DFT results

When the Li_{Al} defect in chalcopyrite AgAlS2 (1 in 10) is calculated with PBEsol, the energy of substitution is 2.29 eV. We ran HSE06 on a neutral Sn vacancy (site 2 of 5) in Au4AgCu2Sn5 (space group P3m1) (36-atom cell) and found that its N(E) within ~0.4 eV of E_F is 0.321 states/eV per atom. We ran PBEsol on the V_{Sr}^{×} defect (site 2 of 4) in Sr10Bi4O3 (space group I4/mmm) (34-atom cell, from the pure elements) and found that its defect formation energy is -0.49 eV. When a (110) film of MgSc2Ir (about 9 Å thick (on the ordered crystal's own axes), with Ru for the outermost Ir) is calculated with HSE06 (remark: doubtful), the N(E) within ~0.2 eV of E_F is 0.706 states/eV per atom.